Simulation summary

fluorinated monoclinic HfO2(-111), with 18.3 F per nm², after 4.6 exchanges per nm² of O for 2 F, one impact of a neutral 25 eV Ar atom, incident along the normal, on a line that passes 0.85 Å from F 2.1 Å below the top and 1.61 Å from Hf 2.9 Å below the top, slab at 0 K
functional: r2SCAN molecular dynamics
remark: the total energy wasn't well conserved; one trajectory, not a mean
final kinetic energy Ek of the atoms left behind after a 343 fs simulation: 7.08 eV
potential energy change at the end of the simulation (343 fs): 9.34 eV
dissipated energy E_diss from damping that mimics the surrounding solid (end of run, 343 fs): 7.16 eV

Cl/Si₀.₅Ge₀.₅(100)-(2×1) at a coverage of 1 Cl per dimer atom, one impact of a neutral 15 eV Ar atom, normal-incidence trajectory aimed 0.1 Å off the centre of the widest gap between topmost atoms, 1.85 Å from Ge 1.2 Å below the top and 0.23 Å from Ge 2.5 Å below the top, slab at 0 K
functional: r2SCAN molecular dynamics
remark: one trajectory, not a mean
final kinetic energy Ek of the atoms left behind after a 404 fs simulation: 3.50 eV
potential energy change at the end of the simulation (404 fs): 6.86 eV
dissipated energy E_diss from damping that mimics the surrounding solid (end of run, 404 fs): 1.54 eV

initially clean buckled-dimer Si(100)-p(2×2) with 10.2 Cl atoms added per nm², one impact of a neutral 5 eV H atom, perpendicular incidence, target point 0.1 Å from the highest Si, line 1.85 Å from Cl lying 1.0 Å above the top and 0.10 Å from Si lying at the top, substrate at 0 K
functional: r2SCAN molecular dynamics
remark: one trajectory, not a mean
final kinetic energy Ek of the atoms left behind after a 80 fs simulation: 0.23 eV
potential energy change at the end of the simulation (80 fs): 0.26 eV
dissipated energy E_diss from damping that mimics the surrounding solid (end of run, 80 fs): 0.00 eV